PBE0@PBE run on TlAsI4 (Cmmm), on the lattice of TlSbI4 finished: computed minimum direct band gap = 1.748 eV
hybrid DFT (HSE06) run on orthorhombic KLaTi2O6 (Amm2, No. 38) finished: computed minimum direct band gap = 3.591 eV
HSE06@PBE run on Mg2CdZn3Te6 (P3m1) finished: computed minimum direct band gap = 1.887 eV
rVV10 run on monoclinic CdSn5O6 (Pm, No. 6) finished: computed minimum direct band gap = 1.395 eV